DFT results

## Ba$_2$TlNbO$_6$ in I4/m
SevenNet-0 (machine-learned potential) results
volume: 15.6 Å³/atom

## ordered HgSe$_{0.2}$Te$_{0.8}$ in Imm2
SCAN+rVV10 results
volume: 32.7 Å³/atom